Within optB88-vdW//rev-vdW-DF2, TiF$_4$(ads) on TiSi$_2$(021) (C49 structure, Si termination, a < c < b) (remark: the same calculation in rev-vdW-DF2 missed its lab check) is found to have a chemisorption or physisorption energy (negative if bound) of -0.37 eV and a formation energy with Ti(s), HF(g) and H$_2$(g) as reference states of -6.35 eV.